DFT results

GaIrSe₃ (P2₁/m, monoclinic) | r2SCAN+rVV10 | average Bader charge of Ga 0.98 e | average Bader charge of Ir 0.29 e | average Bader charge of Se -0.43 e
Ga₂₀Pd₁₁U₄ (C2/m, monoclinic) | r2SCAN meta-GGA | distance between the nearest palladium and gallium atoms 2.48 Å | distance between the nearest uranium and gallium atoms 2.99 Å
C₂₃H₃₈N₂O (C2, monoclinic) | r2SCAN+SOC | spin splitting ΔEVB 0.00 meV | energy separation of the spin-split conduction bands 0.00 meV
KO₈SbV₂ (Pnma, orthorhombic) | r2SCAN meta-GGA | Sb 5p PDOS per atom integrated over occupied states 1.0 | occupied Sb 5p band center relative to the valence band maximum -4.82 eV | O 2p PDOS per atom integrated over occupied states 4.9 | occupied O 2p band center relative to the valence band maximum -1.95 eV
Ca₄GaRh (C2/c, monoclinic) | r2SCAN meta-GGA | E_form -0.38 eV/atom
Gd₃MoO₇ (Pnma, orthorhombic) | r2SCAN+U shifted to the HSE06 gap | long-wavelength index of refraction 2.22 | electronic contribution to the dielectric constant 4.94 | real part of the complex refractive index at 589 nm 2.28 | birefringence Δn at long wavelengths 0.113 | birefringence at 589 nm 0.108 | E_onset (direct absorption, α = 1/μm) 1.92 eV
Cu₃Ga₈V₂ (I4̄3d, cubic) | r2SCAN meta-GGA | volume per atom 15.4 A^3/atom
Ga₂MnTi₈ (Immm, orthorhombic) | r2SCAN meta-GGA | C44 54.7 GPa | C55 71.1 GPa | C66 62.8 GPa
potassium Kurrol's salt (KPO3) (P21/c) | r2SCAN meta-GGA | energy above hull (E_hull) 0.0 meV atom⁻¹ | atomization energy per atom 5.00 eV/atom | density 2.42 g/cc [measured: KPO3 (phase not stated): density 2.393 g/cm³]
MnN₂Ti (I4₁/amd, tetragonal) | r2SCAN meta-GGA | manganese 3d density of states at the Fermi energy per eV per manganese atom 0.39 | titanium 3d density of states at the Fermi energy per eV per titanium atom 0.48 | nitrogen 2p density of states at the Fermi energy per eV per nitrogen atom 0.13
AuMg₅Pt₆ (Immm, orthorhombic) | r2SCAN meta-GGA | intensity reflection coefficient at 450 nm 52 % | intensity reflection coefficient at 550 nm 60 % | intensity reflection coefficient at 633 nm 60 % | intensity reflection coefficient at 650 nm 60 %
HfSiTe (P4/nmm, tetragonal) | r2SCAN+rVV10 | CIELAB lightness 66 | colour parameter a* 2 | colour coordinate b* -6 | C* 6
AlNi₉Sc₂ (P4/mmm, tetragonal) | r2SCAN meta-GGA | E_form -0.38 eV/atom
NaNiIrO4 (Imma) | r2SCAN+U | Nv at room temperature 3.8e+20 cm⁻³ | valence-band separation Ev1 − Ev2 within the VBM spin channel 0.00 eV | energy distance to the opposite-spin VBM 0.05 eV
CuS₄Y₆ (Cmcm, orthorhombic) | r2SCAN meta-GGA | (ρλ)_max (worst transport axis) 36.6 ×10⁻¹⁶ Ω m²
Ba₃LaS₄ (P2/c, monoclinic) | r2SCAN+rVV10 | C11 94.0 GPa | C12 30.0 GPa | C13 42.1 GPa | C22 94.5 GPa | C23 41.4 GPa | C33 81.5 GPa
Cr2Pd8Cu (C2/m) | r2SCAN meta-GGA | volume per atom 14.5 A^3/atom
Br₂Cl₆Na₃Re (C2/m, monoclinic) | r2SCAN+rVV10 | Re spin moment magnitude (with SOC) 1.24 μ_B | total spin magnetic moment with spin-orbit coupling 1.95 μB per formula unit
Ir₂YZn₄ (P4₂/mnm, tetragonal) | r2SCAN meta-GGA | bulk modulus K 127 GPa
Cs₂F₇Mg₂Tl (I4/mmm, tetragonal) | r2SCAN meta-GGA | F 2p PDOS per atom integrated over occupied states 5.8 | occupied F 2p band center relative to the valence band maximum -2.79 eV
ordered Rb₀.₅K₀.₅CuF₄ (I4̄, tetragonal) | r2SCAN meta-GGA | mean Rb Bader volume 25.6 Å^3 | mean K Bader volume 19.3 Å^3 | mean Cu Bader volume 9.4 Å^3 | mean F Bader volume 14.3 Å^3
PbLa2I2 (P-3m1) | r2SCAN+rVV10 | distance between the nearest lead and lanthanum atoms 3.24 Å | distance between the nearest lanthanum and iodine atoms 3.32 Å
B₆ScTa₄ (Cmmm, orthorhombic) | r2SCAN meta-GGA | minimum B–B interatomic distance 1.83 Å | distance between the nearest tantalum and boron atoms 2.38 Å | distance between the nearest scandium and boron atoms 2.46 Å
Ag₂Co₂Y₅ (P1̄, triclinic) | r2SCAN meta-GGA | DOS at EF 0.82 per eV per atom